Formula & Case & Theory & Remark & ΔE_bulk of the parent phase relative to the m-phase (P21/c) [meV per cation] \\
\hline
slab model of the tetragonal HfO2 (001) surface (P42/nmc, free-standing, 6 cation layers) & indexed on a 3.6 × 3.6 × 5.2 Å cell, with 4 H2O taken up on each face per 25 Å² cell & PBEsol on r2SCAN+rVV10 geometries & not checked against measurements & 134.8 \\